DFT results

Calculations on CaPS3 [R-3] with PET-MAD-S 1.6+D3(BJ) (machine-learned potential) yield a lowest ω_opt(Γ) (< 0 if imaginary) of 49.93 cm^-1.
With r2SCAN+SOC, we obtain for the YScSe2 (11-20) surface [R3m] (3.8-Å-thick slab) a mean density of states in a window of roughly ±0.2 eV centred on EF of 0.820 states/eV per atom.